| Compound | Space group | System | Method | Result | expt. |
|---|---|---|---|---|---|
| monoclinic Ni$_3$SiSe | #11 | compare: mixture | DFT (PBE) | band-gap energy calculated with the Perdew–Burke–Ernzerhof functional 0.00 eV | - |
| Sr4Fe2Ti2O11 | Cc | - | r2SCAN meta-GGA | density 5.04 g/cm³; energy above the convex hull of competing phases 9 meV atom⁻¹; cohesive energy E$_c$ 5.95 eV per atom | - |
| orthorhombic Y$_2$ScCu$_3$Al$_3$ | #38 | - | r2SCAN meta-GGA | density 5.00 g/cm³; energy above the convex hull of competing phases 11 meV atom⁻¹; cohesive energy E$_c$ 4.34 eV per atom; DOS at the Fermi level 0.60 per eV per atom | - |
| Ca2Ga | Fm-3m | no spin | r2SCAN meta-GGA | formation energy from the elements -0.25 eV per atom | - |
| trigonal Mg$_2$Al$_2$S$_5$ | #164 | - | HSE06 hybrid DFT | calculated minimum vertical gap between the valence and conduction bands 3.22 eV | - |
| orthorhombic Hg$_2$CmF$_7$ | #39 | - | r2SCAN meta-GGA | bulk elastic modulus 87 GPa | - |
| orthorhombic EuPdSb | #62 | - | r2SCAN meta-GGA | maximum atomic magnetic moment μ$_{max}$ 6.76 μB; J$_s$ 0.00 T; modulus of the electron spin polarization P(E$_F$) 0.0 %; lowest energy among non-FM spin configurations, referenced to FM -14 meV per magnetic atom | - |
| TiGe2O6 | Pbcn | - | r2SCAN meta-GGA | density 5.62 g/cm³; energy above the convex hull of competing phases 30 meV atom⁻¹; cohesive energy E$_c$ 5.57 eV per atom | - |
| V9Ir7 | I4/mmm | - | DFT (PBE) | formation energy from the elements -0.42 eV per atom | - |
| tetragonal Li$_3$VS$_4$ | #121 | - | r²SCAN+rVV10 | shear elastic modulus 12 GPa; Young modulus 31 GPa | - |
| RbBe3H7 | C2 | - | r2SCAN meta-GGA | cell volume per atom 10.7 Å³/atom | - |
| cubic In$_2$SiF$_6$ | #225 | - | r²SCAN+rVV10 | cell volume per atom 16.1 Å³/atom | - |
| cubic KCd$_2$InCl$_6$ | #225 | - | HSE06 hybrid DFT | calculated E$_g$ 3.17 eV | - |
| rhombohedral Mg$_7$Bi$_5$ | #160 | - | r²SCAN+rVV10 | formation energy from the elements -0.24 eV per atom | - |
| CsCl-type CsI | #221 | - | DFT (PBEsol) | density 4.71 g/cm³ | density = 4.51 g/cm³ (298 K, unactivated) |
| monoclinic Co$_2$(PO$_4$)F | #12 | - | r²SCAN+U | magnetic moment per atom 0.00 μB/atom | - |